Within BLYP, a (110) slab of orthorhombic RhIr<sub>5</sub> in Amm2 (4.6 Å thick) (remark: doubtful: it includes the strain energy of another functional's geometry) is found to have a surface formation energy of 2.10 J m⁻². Within HSEsol, the (110) surface of Ru2CoNi2Al5 in P4mm (4.2 Å film) (remark: doubtful: it includes the strain energy of another functional's geometry) is found to have a surface formation energy of 2.53 J m⁻². Within mBEEF, a (0001) slab of rhombohedral PbCdO<sub>3</sub> in R-3 (10.0 Å thick) (remark: doubtful: it includes the strain energy of another functional's geometry) is found to have a surface formation energy of 0.58 J m⁻². A (11-20) slab of rhombohedral LaCsTe<sub>2</sub> in R3m (7.0 Å thick) was studied in r2SCAN+SOC (remark: doubtful: it includes the strain energy of another functional's geometry), where its surface formation energy equals 0.46 J m⁻². The (11-20) surface of Zr2Ni3CuGa2 in P3m1 (8.2 Å film) was studied in r2SCAN+rVV10 (remark: doubtful: it includes the strain energy of another functional's geometry), where its surface formation energy equals 2.29 J m⁻². A (101) slab of tetragonal Ag<sub>2</sub>HgI<sub>4</sub> (silver tetraiodomercurate) in I-42m (5.7 Å thick) was studied in GGA-PBEsol, where its surface formation energy equals 0.11 J m⁻². A (10-10) slab of trigonal Al<sub>2</sub>CuRu<sub>3</sub> in P-3m1 (14.5 Å thick) was studied in GGA-PBEsol, where its surface formation energy equals 2.43 J m⁻². Within HSE, the (001) surface of TiPt4 in Imma (14.0 Å film) (remark: doubtful: it includes the strain energy of another functional's geometry) is found to have a surface formation energy of 1.90 J m⁻². Within MACE-MPA-0 (machine-learned potential), a (100) slab of tetragonal SnZnTi<sub>2</sub> in I4/mmm (6.0 Å thick) is found to have a surface formation energy of 1.37 J m⁻². Within DFT-LDA, the (10-10) surface of Zr6CO2 in P-31m (4.9 Å film) (remark: doubtful: it includes the strain energy of another functional's geometry) is found to have a surface formation energy of 1.83 J m⁻². The (11-20) surface of PbCdSnS3 in P3m1 (4.0 Å film) was studied in PBEsol+D3 (remark: doubtful: it includes the strain energy of another functional's geometry), where its surface formation energy equals 0.44 J m⁻². Within r2SCAN+SOC, a (11-20) slab of rhombohedral ZrHf<sub>3</sub>CN<sub>2</sub> in R3m (8.0 Å thick) (remark: doubtful: it includes the strain energy of another functional's geometry) is found to have a surface formation energy of 2.62 J m⁻².